{"compound": "W₃Nb", "space_group": "P4/mmm", "system": "+1.5% shear strain between [100] and [001]", "method": "DFT-PBE", "D(E) averaged from about 0.2 eV below to about 0.2 eV above EF [states/eV per atom]": 0.380, "average vF [10⁵ m/s]": 8.030}